Crystal	Symmetry	Functional	Remark	Maximum atom-resolved spin moment [μ_B]	observed
manganese(II) telluride	P42/mnm	DFT-HSE06	not the ground state	4.709	MnTe (NiAs type, P63/mmc): ordered moment 5 μB (for Mn)
CuCl3	C2/m	optB88-vdW	-	0.663	-